Calculated properties

With DFT-r2SCAN, we obtain for Re substituting for Mo in MoAl5 in C2/c (1 in 6) a mean density of states in a window of roughly ±0.4 eV centred on EF of 0.276 states/eV per atom. Calculations on a neutral Al vacancy in Sc2Ga8Al in P4/mmm (44-atom cell) with r2SCAN+SOC yield a mean density of states in a window of roughly ±0.4 eV centred on EF of 0.327 states/eV per atom. With r2SCAN+SOC, we obtain for a neutral Mg_Pt center in tetragonal SrMg2PtIn in I4mm (25-atom cell) a mean density of states in a window of roughly ±0.4 eV centred on EF of 0.519 states/eV per atom. With PBEsol+U, we obtain for a neutral V_O center in cubic Ra2CuPoO6 in Fm-3m (40-atom cell) a mean density of states in a window of roughly ±0.4 eV centred on EF of 0.242 states/eV per atom. Calculations on a neutral C interstitial in Y3Co2Al9 in Immm (28-atom cell) with DFT-HSE06 yield a mean density of states in a window of roughly ±0.4 eV centred on EF of 0.261 states/eV per atom. With DFT-r2SCAN, we obtain for a neutral H_i center in tetragonal NiAgCu2 in I4/mmm (32-atom cell) a mean density of states in a window of roughly ±0.4 eV centred on EF of 0.521 states/eV per atom. With DFT-HSE06, we obtain for a neutral Au_Ir center (site 1 of 3) in orthorhombic Ir5AuZn6 in Immm (24-atom cell) a mean density of states in a window of roughly ±0.4 eV centred on EF of 0.235 states/eV per atom. Calculations on monoclinic LuAg5 in C2/m with AM05 yield a mean density of states in a window of roughly ±0.4 eV centred on EF of 0.405 states/eV per atom. With DFT-HSE06, we obtain for a neutral V_Al center (site 5 of 5) in tetragonal La2AgAl7 in P-4m2 (30-atom cell) a mean density of states in a window of roughly ±0.4 eV centred on EF of 0.272 states/eV per atom. With DFT (LDA), we obtain for tetragonal MnFe2MgN in P4/mmm a mean density of states in a window of roughly ±0.4 eV centred on EF of 1.141 states/eV per atom, a spin polarisation of the electronic states near the Fermi level of -16.76 % and a maximum local spin moment of 2.442 Bohr magnetons. Calculations on VFe6Ga in P4/mmm with DFT-PBEsol (remark: doubtful) yield a mean density of states in a window of roughly ±0.4 eV centred on EF of 0.901 states/eV per atom, a spin polarisation of the electronic states near the Fermi level of -4.60 % and a maximum local spin moment of 2.400 Bohr magnetons. Calculations on a neutral V_Pd center in rhombohedral Ta2PdC in R-3m (28-atom cell) with r2SCAN+SOC yield a mean density of states in a window of roughly ±0.4 eV centred on EF of 0.498 states/eV per atom. Calculations on a neutral P_i center in tetragonal La2RuPt3P4 in P-4m2 (30-atom cell) with r2SCAN+SOC yield a mean density of states in a window of roughly ±0.4 eV centred on EF of 0.347 states/eV per atom. With DFT-PBEsol, we obtain for L10 NiFe in P4/mmm a mean density of states in a window of roughly ±0.4 eV centred on EF of 0.838 states/eV per atom, a spin polarisation of the electronic states near the Fermi level of -20.37 % and a maximum local spin moment of 2.547 Bohr magnetons. Measurements on Fe0.5Ni0.5 (alloy, Fm-3m) find an ordered moment of 2.54 μB (single crystal, for Fe, 300 K, disordered, neutron scattering). Calculations on a neutral V_N center (next to 2 Mo and 4 Ti) in triclinic Zr2Ti4MoN7 in P-1 (42-atom cell) with DFT-HSE06 yield a mean density of states in a window of roughly ±0.4 eV centred on EF of 0.255 states/eV per atom. Calculations on tetragonal NbAu2 in I4/mmm with DFT-r2SCAN yield a mean density of states in a window of roughly ±0.4 eV centred on EF of 0.659 states/eV per atom. With DFT-r2SCAN, we obtain for orthorhombic Ca4FePtO8 in Cmmm a mean density of states in a window of roughly ±0.4 eV centred on EF of 0.231 states/eV per atom, a spin polarisation of the electronic states near the Fermi level of 8.23 % and a maximum local spin moment of 3.313 Bohr magnetons. With DFT-PBEsol, we obtain for AgNi2VS4 in P-42m a mean density of states in a window of roughly ±0.4 eV centred on EF of 0.699 states/eV per atom, a spin polarisation of the electronic states near the Fermi level of -24.26 % and a maximum local spin moment of 0.495 Bohr magnetons. Calculations on tetragonal Y2Sc4Sn3O2 in I4/mmm with DFT-r2SCAN yield a mean density of states in a window of roughly ±0.4 eV centred on EF of 0.512 states/eV per atom. With DFT-r2SCAN, we obtain for an Ag_Ti center in trigonal TiSi2 in P3212 (1 in 9) a mean density of states in a window of roughly ±0.4 eV centred on EF of 0.350 states/eV per atom. With r2SCAN+D3(BJ)-ATM, we obtain for a neutral V_S center in tetragonal LaCu2Bi2S2O4 in I4/mmm (33-atom cell) a mean density of states in a window of roughly ±0.4 eV centred on EF of 0.244 states/eV per atom. Calculations on SrZr2Pt2 in I4/mmm with OFR2 yield a mean density of states in a window of roughly ±0.4 eV centred on EF of 0.577 states/eV per atom. Calculations on a Pb_Bi center (7-fold site) in hexagonal La3HfBi5 in P63/mcm (10% Pb) with TPSS yield a mean density of states in a window of roughly ±0.4 eV centred on EF of 0.404 states/eV per atom. Calculations on a neutral V_Cu center in trigonal Pd7Cu2 in P-31m (27-atom cell) with BEEF-vdW yield a mean density of states in a window of roughly ±0.4 eV centred on EF of 1.364 states/eV per atom. With r2SCAN+rVV10, we obtain for a Hg_Al center (site 1 of 2) in D022 TiAl3 in I4/mmm (1 in 27) a mean density of states in a window of roughly ±0.4 eV centred on EF of 0.453 states/eV per atom. With r2SCAN+SOC, we obtain for a neutral Zr_Te center (next to 2 Ti and 1 Zr) in a sheet of Zr2TiTe6 (27-atom cell) a mean density of states in a window of roughly ±0.4 eV centred on EF of 0.535 states/eV per atom. Calculations on CoPdNi6 in Cmmm with OFR2 yield a mean density of states in a window of roughly ±0.4 eV centred on EF of 1.260 states/eV per atom, a spin polarisation of the electronic states near the Fermi level of -68.91 % and a maximum local spin moment of 1.813 Bohr magnetons. With DFT-HSE06, we obtain for a neutral V_Cu center in cubic MgScNiCu in F-43m (32-atom cell) a mean density of states in a window of roughly ±0.4 eV centred on EF of 0.534 states/eV per atom. Calculations on rhombohedral SrAg2Zn in R-3m with HISS yield a mean density of states in a window of roughly ±0.4 eV centred on EF of 0.353 states/eV per atom. Calculations on a Zn_Pd center in tetragonal MgPd2Cu in P4/mmm (1 in 16) with DFT-r2SCAN yield a mean density of states in a window of roughly ±0.4 eV centred on EF of 0.277 states/eV per atom. Calculations on a neutral Y-on-In antisite (site 2 of 3) in Y6In5Ga in C2/m (36-atom cell) with DFT-r2SCAN yield a mean density of states in a window of roughly ±0.4 eV centred on EF of 0.654 states/eV per atom. Calculations on rhombohedral Rh2NiAl4 in R-3m with DFT-HSE06 yield a mean density of states in a window of roughly ±0.4 eV centred on EF of 0.249 states/eV per atom.